Simulation summary

formula, symmetry, method, remark, result, experimental value
TiSe, P6₃/mmc, DFT (PBEsol), -, formation energy per atom -1.20 eV per atom, "TiSe (phase not stated): formation enthalpy -222 kJ/mol (298.15 K, provisional value, uncertainty 42 kJ/mol, phase homogeneity range uncertain, calorimetry)"
Rb₂Ge₂PAs, P3m1, r2SCAN meta-GGA, -, second-order elastic constant C33 64.95 GPa; second-order elastic constant C44 22.80 GPa; ν (Hill average) 0.232; polycrystalline P-wave velocity 4.047 km/s; transverse wave speed cT in a polycrystalline solid 2.389 km/s; θD from elastic constants 259.6 K, -
VFe3, Pm-3m, DFT (PBEsol), doubtful, formation energy per atom -0.11 eV per atom, -
NiAgIn2, P21/m, DFT (PBEsol), -, ρ_calc 9.200 g cm⁻³; average distance from each atom to its closest neighbor 2.656 Å; lattice parameter a 5.530 Å; lattice constant b 4.269 Å; lattice constant c 6.603 Å; angle β between the conventional lattice vectors a and c 113.4 °, -